Computed values

ωB97X-D3(BJ) gives an intermediate of the gas-phase ligand exchange Ti(N(CH3)2)3Cp + AlH3 → TiH(N(CH3)2)3 + AlH2Cp (singlet, with both the old and the new bonds) a Ti-C distance (bond that the reaction breaks) of 2.82 Å, a Ti-C Mayer bond order (bond that the reaction breaks) of 0.41, a Al-H distance (bond that the reaction breaks) of 1.66 Å, a Al-H Mayer bond order (bond that the reaction breaks) of 0.52, a Ti-H distance (bond that the reaction forms) of 1.86 Å and a Ti-H Mayer bond order (bond that the reaction forms) of 0.45.